| Formula | Space group | Method | Result |
|---|---|---|---|
| Al2MgSi2 | P-3m1, No. 164 | DFT (r2SCAN) | Im ε_inter at ħω = 3 eV 45; Im ε_inter at ħω = 5 eV 7.4 |
| BiF6Sc | R-3, No. 148 | r2SCAN shifted to the HSE06 gap + spin-orbit coupling | n(0) 1.57; optical permittivity ε_opt 2.45; refractive index at 589 nm 1.59; optical birefringence (λ → ∞) 0.006; 589 nm birefringence 0.006; Abbe number 38 |